Simulation summary

r²SCAN+rVV10 gives vacancy-compensated Tb-doped Hf0.5Zr0.5O2 (monoclinic, P21/c) with 18.8% Tb on cation sites and 4.69% vacancies on O sites (no applied stress, one SQS realization with cell contents Hf13Zr13Tb6O61) a mean Bader charge of Tb of 2.20 e, a mean Bader charge of Hf of 2.72 e, a mean Bader charge of Zr of 2.66 e and a mean Bader charge of O of -1.36 e.